DFT results

(010)-oriented Ga<sub>5</sub>As<sub>4</sub>Sb surface [Cm, #8], 4.1 Å thick film by r²SCAN -> calculated minimum direct energy gap 1.914 eV